DFT results

Formula	Space group	Case	Functional	Cleavage energy [J/m²]
ScSbSeTe2	C2/m, no. 12	nanosheet, 2 monolayers	HSE06+D3	0.23
TaW2S3Se3	Cm, no. 8	nanosheet, layer number N = 1	r2SCAN+D3(BJ)	0.50
RhTeBr	P3m1	sheet, 4 layers	r2SCAN+D3(BJ)	0.42
ZnTe	R-3m	sheet, 2 layers	rVV10	0.37
Pb2ZnO2Cl2	C2/m, no. 12	nanosheet, layer number N = 1	rev-vdW-DF2	0.39
Hf2Sn3Se10	C2/m	sheet, 1 layer	rVV10	0.37
PbZnSeTe	P3m1, no. 156	nanosheet, 3 monolayers	PET-OMat-S+D3(BJ) (machine-learned potential)	0.41
TaVMo2O11	R3m	sheet, 2 layers	SevenNet-0+D3(BJ) (machine-learned potential)	0.47